Calculated properties

PBEsol gives In$_4$SnO$_8$ (C2/m) a calculated widest gap near the Fermi level of 1.308 eV and a calculated gap between filled and empty levels of 1.308 eV.
LDA gives a $\mathrm{S_{Se}}$ center (3-fold site) in a sheet of arsenic triselenide (1/27 substitution) an ionization energy of 5.33 eV.
PBEsol gives FeZnSnO4 (Imma) a density of states within about 0.4 eV of the Fermi level of 0.368 states/eV per atom, a spin polarisation near the Fermi level of -93.20 % and a largest spin moment on one atom of 3.533 μB.
OFR2 gives a neutral $\mathrm{N_{i}}$ center in Mg$_9$In$_2$Sn (P4/mmm) (24-atom supercell, elemental reference states) (remark: doubtful: it includes the strain energy of another functional's geometry) a formation energy of -1.92 eV.
HSE06+D3(BJ) gives Mo$_3$VS$_6$Se$_2$ (Imm2) (remark: doubtful) a density of states within about 0.4 eV of the Fermi level of 0.190 states/eV per atom.
PBEsol predicts that Mg$_2$CdHgZn$_2$Te$_6$ (C2) has a longitudinal speed of sound in a polycrystal of 3.377 km/s, a transverse speed of sound in a polycrystal of 1.662 km/s and an elastic Debye temperature of 175.3 K.
LDA predicts that a 2D form of ordered ZrS$_{1.75}$Se$_{0.25}$ (Cm) (layer number N = 1) has an electron affinity of 5.55 eV.
PBEsol+DMFT predicts that TlGeVCl6 (P312) has a largest lasting moment of a d shell in the paramagnet of 2.023 μB and a largest instantaneous moment of a d shell of 2.240 μB.
HSE06 predicts that Mg$_5$Zn$_4$ (I4/mmm) has a density of states within about 0.2 eV of the Fermi level of 0.317 states/eV per atom.
DD-r²SCANH gives a neutral $\mathrm{V_{Nb}}$ center (4-fold site) in MgTiNb$_2$O$_8$ (C2) (24-site supercell) (remark: doubtful: the result may have an error that comes from the set-up or the analysis) a calculated gap between filled and empty levels of 0.000 eV.
PET-OMat-S (machine-learned potential) gives Nb$_2$TaVGe$_4$Sb$_4$ (I4mm) a volume of 19.1 Å³ per atom.
PBEsol gives GaAl$_4$N$_2$P$_3$ (Cm) a lattice constant a of 6.164 Å, a lattice constant b of 3.572 Å, a lattice constant c of 14.94 Å, a density of 3.044 g/cm³, a mean distance to the nearest neighbour of 2.091 Å and a mean distance from Ga to its 3 nearest neighbours of 2.133 Å.
r2SCAN gives BaPdZnSb$_2$ (P4/nmm) a calculated band gap of 0.00 eV.
DD-RSH-CAM predicts that Mg$_2$PbMnO$_6$ (R3) has a calculated band gap of 2.94 eV.
r2SCAN gives a neutral $\mathrm{Se_{S}}$ center in ordered Cs$_2$S$_{0.5}$Se$_{0.5}$ (R$\bar{3}$m) (24-site supercell) a mean outward shift of the defect site's first shell of neighbours of 0.059 Å and a largest shift of a host atom of 0.064 Å.
PBEsol gives a $\mathrm{Li_{Cu}}$ center in T′-lanthanum cuprate (I4/mmm) (1/5 substitution) (remark: doubtful: the average over energy may be far from the value at the Fermi level itself, and can even change the other way) a density of states within about 0.4 eV of the Fermi level of 0.427 states/eV per atom.
PET-MAD-S 1.6+D3(BJ) (machine-learned potential) predicts that a 2D form of HBiSe$_2$O$_6$ (Cc) (2-layer-thick film) has a cleavage energy of 0.37 J/m².
r2SCAN predicts that the (111) surface of Pd$_6$Ag$_2$B (Fm$\bar{3}$m) (t$_{film}$ = 9.3 Å) has a surface energy of 1.29 J/m².
rev-vdW-DF2 predicts that a (110)-oriented slab of Ta$_2$WCu (thickness ≈ 9 Å, Pt substituted for the outermost Cu) has a work function of 5.08 eV.
PET-MAD-S 1.6 (machine-learned potential) gives the (010) surface of ZrRhGe (Pnma) (t$_{film}$ = 4.0 Å) a surface energy of 2.00 J/m².
PET-OMAD-S (machine-learned potential) gives the (11$\bar{2}$0) surface of AlBiS$_2$ (R$\bar{3}$m) (t$_{film}$ = 8.7 Å) a surface energy of 0.54 J/m².
PET-MAD-S 1.6 (machine-learned potential) gives a neutral Au vacancy in AuAg5In2 (Pbam) (32-atom cell, from the pure elements) a formation energy of 0.75 eV.
r2SCAN predicts that a $\mathrm{Mo_{Zr}}$ center (site 3 of 3) in HfZr$_3$C$_2$N$_2$ (Pmm2) (1/12 substitution) has a lattice constant a of 3.270 Å, a lattice constant b of 4.592 Å, a lattice constant c of 6.550 Å, a mean distance from the doped site to its 6 nearest neighbours of 2.316 Å and a change in volume per atom of -1.170 %.
PET-MAD-S 1.6 (machine-learned potential) gives TiAl6 (C2/m) a volume of 16.1 Å³ per atom.
r2SCAN gives a $\mathrm{S_{Se}}$ center (next to 4 Zn) in ordered Cd$_{0.25}$Zn$_{0.75}$Se (P$\bar{4}$m2) (1/16 substitution) a substitution energy of -0.20 eV.
PBEsol predicts that Hf$_5$Zn (Cmmm) has a formation energy of -0.03 eV per atom.
r2SCAN gives the (10$\bar{1}$0) surface of Ca$_2$CuAl$_3$ (P6$_3$/mmc) (t$_{film}$ = 4.8 Å) a density of states within about 0.2 eV of the Fermi level of 0.532 states/eV per atom.
PBEsol gives a $\mathrm{Gd_{La}}$ center in Mg$_2$LaPd$_2$ (I4/mmm) (1/5 substitution) a lattice constant a of 4.095 Å, a lattice constant c of 12.38 Å, a mean distance from the doped site to its 8 nearest neighbours of 3.162 Å and a change in volume per atom of -0.939 %.
MACE-MPA-0+D3(BJ) (machine-learned potential) gives Te$_4$O$_4$Se$_3$S (Cm) a formation energy of -0.55 eV per atom.
HSE06 predicts that a $\mathrm{As_{Te}}$ center (next to 3 Sb) in a sheet of ScSbSe$_2$Te (1/6 substitution) (remark: doubtful: it includes the strain energy of another functional's geometry) has a substitution energy of 0.72 eV.
PBEsol predicts that the (010) surface of TaRu$_3$Co$_2$Al$_4$ (Amm2) (t$_{film}$ = 6.3 Å) has a mean distance to the nearest neighbour of 2.514 Å, a distance between the film's outermost nuclei of 4.372 Å and a shortest distance between two atoms of 2.428 Å.
r²SCAN+rVV10 predicts that the (001) surface of CoI2O6 (P21) (9.3 Å film) has an electron affinity of 3.49 eV.